Simulation summary

When N(CH3)2 on the silicon-terminated IrSi(011) surface, Miller index referred to axes b < a < c is calculated with optB88-vdW//rev-vdW-DF2 (remark: the same calculation in rev-vdW-DF2 missed its lab check), the reaction energy to form it from the gases CH4, NH3 and H2 is 0.68 eV.

We ran optB88-vdW//rev-vdW-DF2 on CH2C(O)CHC(CH)O on Rh(111) (remark: the same calculation in rev-vdW-DF2 missed its lab check) and found that its reaction energy to form it from the gases CH4, H2O and H2 is 5.47 eV.

When H atom adsorbed on Ru(0001) at a CN precoverage of 2.5 nm⁻² (1.59 nm² of surface per periodic cell) is calculated with r2SCAN+rVV10//rev-vdW-DF2 (remark: the same calculation in rev-vdW-DF2 missed its lab check on clean surfaces), the formation energy E_f with respect to gaseous H2 is -0.68 eV.

When SiF3 adsorbed on the Co/Si-terminated CoSi(100) surface is calculated with rev-vdW-DF2 (remark: this method missed its lab check), the reaction energy to form it from the gases HF, SiH4 and H2 is -4.89 eV.